Crystal	Symmetry	Case	Theory	Remark	Result
CH₃CHCHC(CH₃)O/IrAl(110) with mixed Al/Ir termination	-	-	optB88-vdW//rev-vdW-DF2	the same calculation in rev-vdW-DF2 missed its lab check on binding energies	adsorption Gibbs free energy ΔG_ads(T, p) at T = 200 °C and p = 10 Pa, harmonic approximation -0.35 eV; adsorption Gibbs free energy ΔG_ads(T, p) at T = 300 °C and p = 10 Pa, harmonic approximation -0.03 eV; adsorption Gibbs free energy ΔG_ads(T, p) at T = 400 °C and p = 10 Pa, harmonic approximation 0.28 eV
gas-phase dissociation GeH3Et → GeH2Et + H	-	-	B2GP-PLYP-D3(BJ)//ωB97X-D3(BJ)	not checked against measurements	BDE at 0 K 3.53 eV
fluorine-doped silicate glass (SiOF) with 7 at% F (Si₃₆F₈O₆₈ supercell)	-	reaction Si-F + HF → Si-F + HF of one molecule with one Si-F bond, at one 1.58 Å bond picked for a low transition state, with the attacked Si bonded to F at 1.58, O at 1.60, O at 1.61 and O at 1.61 Å, and the leaving F to Si at 1.58 Å, the 2nd of 2 such	r²SCAN+rVV10	this method missed its lab check on reaction energies; the glass is a bond-switching model; an exchange, so it measures only a rearrangement of the glass	reaction free energy (25 °C, 1 bar of each gas, by-product in the gas phase) 0.00 eV; reaction free energy (400 °C, 1 bar of each gas, by-product in the gas phase) 0.00 eV; reaction free energy (900 °C, 1 bar of each gas, by-product in the gas phase) 0.00 eV
amorphous HfO2 on amorphous InGaZn4O7	-	Zn atom (bonded to 4 O at 1.93 to 2.13 Å; 6.9 Å into the amorphous InGaZn4O7 from the interface) in a stack	HSE06 ΔSCF	atoms' shifts narrowly missed their lab check; one small model of the interface	Zn 2p core-level shift with respect to the mean binding energy in the a-InGaZn₄O₇ interior -0.18 eV
2H-aluminum nitride	-	point defect Re_Al, most stable configuration of each charge state	DD-r²SCAN	not checked against measurements	defect relaxation volume in charge state +1 at EF = E_VBM 4.2 Å3; relaxation volume of the defect with charge +1, electron chemical potential at the CBM 11.2 Å3; sensitivity of the defect formation energy to biaxial tensile strain in the (001) plane, charge state +1, electron chemical potential at the VBM -76 meV/%; minimum ∂E_form/∂ε over orientations, uniaxial tension along [100] with lateral relaxation, charge state +1, Fermi level at Ev -37 meV/%; maximum strain derivative of the defect formation energy over orientations, uniaxial tension along [100], charge state +1, Fermi level at the VBM -16 meV/%
wurtzite zinc oxide	P6₃mc	V_O-Li_Zn complex, q = -1	r²SCAN	such values missed their lab check	O 1s ΔBE (initial state, defective minus perfect crystal, 3-atom average at 2.4 Å from the defect center) -0.99 eV; initial-state shift in O 1s core-electron binding energy (ΔCEBE) from its perfect-crystal value, for a single atom 3.0 Å from the defect center -0.40 eV; O 1s ΔBE (initial state, defective minus perfect crystal, 4-atom average at 3.3 Å from the defect center) -0.38 eV; initial-state shift in O 1s core-electron binding energy (ΔCEBE) from its perfect-crystal value, for a single atom 4.2 Å from the defect center -0.45 eV
MeOH adsorbed on Ir(111), with a quarter layer of O in fcc hollows (2×2)	-	coverage 0.98 per nm², intact	r²SCAN+rVV10	-	min. d(O–Ir), adsorbate O to surface Ir 2.20 Å; d_min(H···O) of O-H···O hydrogen bonds, adsorbate H to acceptor 2.15 Å; largest C-O bond length change upon adsorption 0.026 Å; largest O-H bond length change upon adsorption 0.011 Å; largest C-H bond length change upon adsorption -0.009 Å
dissociation of adsorbed HCOOH into adsorbed HCOO and H on Co(0001)	-	-	rev-vdW-DF2	this method missed its lab check	intrinsic activation energy of the surface step, from the adsorbed reactant 0.36 eV; ETS relative to the gas-phase reactant -0.29 eV
wurtzite Zn0.67Mg0.33O with Sn on 2.08% of the cation sites and compensating vacancies on 2.08% of the cation sites	-	stress-free, one quasi-random Zn30Mg16SnO48 cell, single domain	PBEsol	the same calculation in r2SCAN+rVV10 missed its lab check; uncertain, as one strain is very soft; linear only in small strains	piezoelectric tensor component d31 -12.6 pm/V; piezoelectric tensor component d15 -10.4 pm/V
the gas-phase dissociative electron attachment e⁻ + SeS → Se + S⁻	-	-	ωB97M-V//ωB97X-D3(BJ)	not checked against measurements	reaction threshold energy from thermochemistry at 0 K 1.63 eV
aqueous equilibrium [WO4]²⁻ + C2H4O2 + H2O ⇌ [WO2(C2H3O2)(OH)3]²⁻	-	ligand, in any protonation state: acetate	r²SCAN-D4/SMD//B3LYP-D4 with no outer waters	not checked against measurements, and ωB97M-V/SMD's mean absolute error on binding constants is 8.1 log units	log K value for the reaction at 25 °C -1.5
a 4-layer stack of InSe in AbbA BccB CbbC AccA stacking	-	sites lettered from the bottom, anions in capitals	r²SCAN+rVV10	not checked against measurements	interlayer binding energy Eb per interface 14.87 meV Å⁻²; electrostatic potential of the top vacuum region relative to the bottom one 0.0 mV; perpendicular 2D polarization P⊥ (positive from bottom to top) 0.000 pC/m